- Mg$_{2}$Pt (space group P6$_{2}$22, no. 180): GGA-PBEsol average volume per atom 19 Å³ per atom